With HSE06-D3(BJ)//r2SCAN+rVV10 with a ωB97M-V cluster correction, we obtain for the etch step (*Ge)(*GeH)(*Si)Si(OH) + HBr(g) → (*Ge)(*GeH)SiBr(OH) + *SiH (HBr breaking the Si-Si back bond) on slab of Si<sub>0.5</sub>Ge<sub>0.5</sub>(100) with OH and H bonded to the Si and Ge atoms of each dimer, respectively, on alternating sides of the row (initial d(Si–O) = 1.66 Å, d(Si–Si) = 2.36 Å, d(Si–Ge) = 2.40 and 2.47 Å at the reacting Si, 2.36 Å bond cleaved, 1.22 nm² supercell) (remark: not checked against measurements; one random arrangement of the alloy; other bonds change too) a product energy minus the sum of the isolated reactant energies of -0.71 eV.

Calculations on an O atom (bonded to 2 In and 2 Zn; 3.56 Å from the defect) at interstitial H (charge +1; as a hydroxyl; nearest metals Zn at 2.4 Å, Zn at 2.5 Å, Zn at 2.6 Å, Ga at 2.6 Å and In at 2.6 Å) in a-InGaZnO<sub>4</sub> (cooling rate 270 K/ps) with LAK on r2SCAN geometries (remark: such values missed their lab check; a learned potential made the glass) yield a ¹⁷O C_Q of 1.85 MHz.

Calculations on B at the O position in trigonal yttrium oxyfluoride (under the most favourable growth conditions for the dopant, Δμ_B = -0.95 eV and Δμ_O = -6.61 eV relative to the elemental phases) with r2SCAN with HSE06 band edges (remark: not checked against measurements) yield a formation energy E<sub>f</sub> of the defect with charge +3 for a Fermi level at the top of the valence band of -7.79 eV, a formation energy E<sub>f</sub> of the defect with charge +2 for a Fermi level at the top of the valence band of -3.63 eV, a formation energy E<sub>f</sub> of the defect with charge +1 for a Fermi level at the top of the valence band of 0.45 eV, a formation energy E<sub>f</sub> of the defect with charge 0 for a Fermi level at the top of the valence band of 5.10 eV, a formation energy E<sub>f</sub> of the defect with charge -1 for a Fermi level at the top of the valence band of 9.46 eV and a formation energy E<sub>f</sub> of the defect with charge -2 for a Fermi level at the top of the valence band of 14.49 eV.

With r2SCAN+rVV10, we obtain for a 3-atom Ir cluster on hydroxylated monoclinic HfO2(-111), with 2.3 terminal OH and 2.3 bridging OH per nm² (putative global minimum, including any reaction with the surface) (remark: may include a change of the surface itself; it reacts with the surface, and a lower structure may well be missing) a smallest Ir-Ir separation within the cluster of 2.42 Å, a minimum distance to surface O atoms of 1.86 Å, a Q<sub>Bader</sub> of the cluster of -0.27 e, a net spin magnetization of the cluster by Hirshfeld partitioning of 2.5 μ_B and a cluster–substrate binding energy excluding the relaxation of the detached cluster (positive = bound) of 6.29 eV.

Calculations on butylamine adsorbed on bare Ru(0001) (1.01 nm² cell) with RPBE//r2SCAN+rVV10 (remark: not checked against measurements) yield a ΔE<sub>ads</sub> for the molecularly adsorbed state (negative = stable) of -0.26 eV.

Calculations on the reaction O-H* + MoCl5 → O-MoCl4* + HCl at a full inhibitor layer of butyl(dimethylamino)dimethylsilane (bound by SiMe2(nBu)(NMe2) + H* → SiC6H15* + C2H7N; 2.1 per nm²), less one molecule per cell, on amorphous SiO<sub>2</sub> with 4.1×10¹⁴ OH/cm² (1.45 nm² supercell, gas pressure 10 Pa) with transition-state theory on r2SCAN+rVV10 (remark: not checked against measurements; one patch of a glass that a learned potential made; the slab has a lower form; with estimated vibrations) yield a log10 of the net rate per site in s⁻¹ at 250 °C, ignoring competing reactions of -0.8, a log10 of the net rate per site in s⁻¹ at 400 °C, ignoring competing reactions of -0.9 and a log10 of the net rate per site in s⁻¹ at 550 °C, ignoring competing reactions of -0.9.

Calculations on In on As's site in CuAu-I ordered InGaAs2 (space group P-4m2) (net spin 1 μB at charge +1 and 0 μB at charge 0) with DD-r2SCAN (remark: from an extrapolated curve; such barriers missed their lab check, and real ones can be far lower) yield a classical hole capture barrier at charge 0 from the configuration coordinate diagram of 0.00 eV.

Calculations on aqueous Ge-Si scission with HF as the etching species (GeH(GeH<sub>3</sub>)<sub>2</sub>-SiH<sub>3</sub> cluster for SiGe) (extra explicit H2O: 3, etchant: 1 mol/L, pathway: direct, no adduct) with ωB97M-V/C-PCM//B3LYP-D4 (remark: this method missed its lab check) yield a G(reactant complex) − G(separated reactants) at 25 °C of 44.5 kJ mol⁻¹, a ΔG‡ relative to separated reactants (Ge-F forming, Ge-Si breaking, H transfer, 25 °C) of 224.0 kJ mol⁻¹ and a Gibbs free energy change from the separated reactants to the product complex at 25 °C of 42.8 kJ mol⁻¹.

With RPBE//rev-vdW-DF2, we obtain for the reaction NH* + O* → OH* + N* on N/Ti-terminated TiN(100) (remark: not checked against measurements) a reaction energy for separately adsorbed reactants and products of 1.32 eV.

With ωB97M-V/SMD//B3LYP-D4 with 12 explicit outer waters, we obtain for PtCl(H2O)3⁺ (aq) (four-coordinate square planar, total spin 0) an intrinsic atomic orbital charge summed over the explicit outer waters of 0.51 e.

With HSE06, we obtain for C at the Y position in bixbyite yttrium oxide (24d Wyckoff site with 6 oxygen neighbors, average site–O distance 2.28 Å) (remark: a charge may not be stable; the host's gap may be too narrow; this method missed its lab check) a (2-/-) CTL above the VBM of 5.20 eV and a (2-/-) CTL below the CBM of 0.45 eV.

With PBEsol, we obtain for CaPb (space group P4/mmm, tetragonal) (DFT-r2SCAN optimised crystal structure) (remark: the lattice has imaginary phonons at 295 K in one or more functionals) an a-axis ρ₀λ figure of merit in the constant-mean-free-path approximation of 11.1 ×10⁻¹⁶ Ω m², a ρ₀λ product along c (constant mean free path approximation) of 35.6 ×10⁻¹⁶ Ω m² and a ρ<sub>0λ</sub> from the directionally averaged conductivity in the constant-mean-free-path approximation of 14.4 ×10⁻¹⁶ Ω m².

Calculations on an interstitial Pt atom in β-silicon nitride (total magnetic moment 1 μB for q = -1 and 0 μB for q = -2) with HSE06 (remark: one charge is never the lowest (negative U); such values missed their lab check) yield a FWHM at 0 K of the luminescence from electron capture by a centre of charge -1 of 0.60 eV and a free-to-bound emission linewidth at 0 K (hole capture in charge state -2) of 0.58 eV.

With ωB97X-D3(BJ), we obtain for gaseous BiCl3⁺ (doublet, cation of: bismuth trichloride) a harmonic frequency 1 of 6 (lowest to highest) of 97 1/cm, a harmonic frequency 2 of 6 (lowest to highest) of 112 1/cm, a harmonic frequency 3 of 6 (lowest to highest) of 212 1/cm, a harmonic frequency 4 of 6 (lowest to highest) of 241 1/cm, a harmonic frequency 5 of 6 (lowest to highest) of 352 1/cm and a harmonic frequency 6 of 6 (lowest to highest) of 406 1/cm.

Calculations on the reaction CH3* + H* → CH4(g) (recombinative desorption) at two neighbouring atoms of a step's edge (Si-CH3 and Si-H) on 4H-polytype SiC, (000-1) surface with bilayer steps, remaining dangling bonds terminated by H (surface cell area 2.62 nm²) with transition-state theory on rev-vdW-DF2//r2SCAN+rVV10 (remark: r2SCAN+rVV10 missed its lab check on barriers; a spin crossing wasn't calculated; a state with two lone dangling bonds may have a lower, spin-polarized form) yield a log10 of the rate constant in s⁻¹ at 1100 °C of 1.7, a log10 of the rate constant in s⁻¹ at 1350 °C of 3.6 and a log10 of the rate constant in s⁻¹ at 1600 °C of 4.9.

Calculations on the reaction SiHCH3* → CH3* + SiH* on Mo(110) with RPBE//rev-vdW-DF2 (remark: not checked against measurements) yield a reaction energy for separately adsorbed reactants and products of 0.23 eV.